Simulation summary

Within the study of doping limits (r2SCAN, against HSE06's band edges), AgAuScInO₄ [P2₁/m, no. 11] is found to have an EF − EV at the p-type doping limit of -0.55 eV.

LiSrYMg₃N₄ [Pc, no. 7] was studied in DFT-HSE06, where its computed VBM–CBM gap equals 3.1 eV.

Within DFT-r2SCAN, NaV₆S₈ [P2, no. 3] is found to have a volumetric mass density of 3.69 g/cc, an atomization energy per atom of 4.79 eV/atom and a N(EF) of 0.169 per eV per atom.

Within the study of adsorption in HSE06 (starting from r2SCAN's structures), the (11-20) surface of LaY2In3O9 [P63] is found to have an E_ads of OH (HSE06) of 1.50 eV.

Within DFT-r2SCAN, LiNiSn (101̄2) [P6₃/mmc, no. 194] (remark: on (10−12), next to Ni) is found to have a H₂ dissociation barrier relative to the adsorbed molecule at the r2SCAN level of 0.11 eV, a r2SCAN saddle-point energy for H₂ dissociation of -0.22 eV and a r2SCAN dissociative adsorption energy of H₂ (adjacent fragments) of -0.48 eV.

GaAl₃Ge₂SbAs₃ [R3m, no. 160] was studied in DFT-r2SCAN, where its net spin moment equals 0.0 μB/atom.

Within DFT-r2SCAN, CoRuGa₂ (210) [Fm3̄m, no. 225] is found to have a surface energy of 2.0 J/m².

Within DD-RSH-CAM with spin-orbit coupling, LiTlZnO₃ [C222₁, no. 20] is found to have a computed VBM–CBM gap of 2.6 eV.

titanium(IV) oxide(B) [C2/m, no. 12] was studied in r2SCAN+U, where its net spin moment equals 0.0 μB/atom.

The (201) surface of GdYFe2O6 [Pmc21] was studied in DFT-r2SCAN, where its surface energy equals 1.5 J/m².

HfZr3Sn4O12 [P1] was studied in DFT-r2SCAN, where its net spin moment equals 0.0 μB/atom.

Ca3MgSe4 [Pm-3m] (compare: mixture) was studied in RPBE, where its GGA-RPBE energy gap equals 1.17 eV.

Within DFT-HSE06, NaAlSiTeSe₂S [P1, no. 1] is found to have a computed VBM–CBM gap of 2.8 eV.

Ti₂VN₃ [C2/m, no. 12] was studied in DFT-r2SCAN, where its G equals 195 GPa and its Young's modulus equals 475 GPa.

ZrCu₄Al [F4̄3m, no. 216] was studied in DFT-r2SCAN, where its G equals 47 GPa and its Young's modulus equals 128 GPa.

Ru₄ZnGeSi₃ [Cmcm, no. 63] was studied in DFT-r2SCAN, where its V/N equals 13 Å³/atom.

The (210) surface of MnSn [Pnma] was studied in DFT-r2SCAN, where its work function equals 4.2 eV.

AuSbTeO₆ [C2, no. 5] was studied in DFT-r2SCAN, where its G equals 25 GPa and its Young's modulus equals 65 GPa.

WTeO₆ [R3̄, no. 148] was studied in DFT-HSE06, where its computed Eg (direct) equals 4.00 eV and its computed band gap in the presence of spin-orbit coupling equals 3.47 eV.

Y₂₅Al₆Zr₃N₂₄ [P3̄m1, no. 164] was studied in DFT-r2SCAN, where its volumetric mass density equals 5.54 g/cc, its atomization energy per atom equals 6.09 eV/atom and its N(EF) equals 0.167 per eV per atom.

Ba4Nb6O19 [I23] was studied in DFT-HSE06, where its computed VBM–CBM gap equals 2.6 eV.

Within r2SCAN+rVV10, Sm5TlSi2 [I4/mcm] (remark: 4f moments left out; the magnetic order is undecided) is found to have a net spin moment of 0.1 μB/atom.

Within DFT-r2SCAN, the (101) surface of SrScHf2N4 [C2/m] is found to have a work function of 1.7 eV.

Within DFT-r2SCAN, LaCuSb₂ (116) [I4/mmm, no. 139] is found to have a work function of 3.6 eV.

Within DFT-r2SCAN, SrHf₃N₄ [R3̄m, no. 166] is found to have a G of 150 GPa and a Young's modulus of 365 GPa.

CsV₂Sb₂ [C2/m, no. 12] was studied in r2SCAN+rVV10, where its ΔEf equals -0.3 eV/atom.

Within RPBE, the (0001) surface of YNb3Se6 [P6322] is found to have a DFT-RPBE adsorption energy E_ads of O of -0.61 eV, a RPBE adsorption energy of CO of -0.76 eV and a ΔE_O* − ΔE_CO* from RPBE of 0.15 eV.

Within DFT-HSE06, CaPdAs [Pnma, no. 62] is found to have a computed VBM–CBM gap of 0.0 eV.

PbGe₅₁ (112̄0) [R3, no. 146] was studied in DFT-r2SCAN, where its surface energy equals 0.9 J/m².

Sc₂Nb₅Ga₃Al₂₀ [Amm2, no. 38] was studied in DFT-r2SCAN, where its V/N equals 16 Å³/atom.

MgAs₂O₆ [P4₂/mnm, no. 136] was studied in DFT-r2SCAN, where its volumetric mass density equals 5.31 g/cc, its decomposition energy (negative if stable) equals 114 meV atom⁻¹ and its atomization energy per atom equals 4.38 eV/atom.

Within DFT-r2SCAN, BaSrGe (100) [Pnma, no. 62] (remark: on (100), N next to Ba and Sr, H to Ge) is found to have a r2SCAN dissociative adsorption energy of NH₃ (adjacent fragments) of -1.11 eV.